Simulation summary

Task: estimate the rev-vdW-DF2 result for CH2CCCCH2 on the Sc/Si-terminated ScSi(010) surface (c < a < b setting) (remark: this method missed its lab check).
Answer: surface binding energy of the adsorbate, Eb (negative if bound) -3.39 eV and formation energy relative to CH4(g) and H2(g) 5.76 eV